First-principles data

HSE06 gives Zn₂AlBiO₆ (space group R3) (-1% (112̄0) biaxial strain) a calculated band gap of 2.5 eV.

PET-MAD-S 1.6 (machine-learned potential) predicts that InGaAlN3 (space group Cmc21) has a formation energy of -0.8 eV per atom.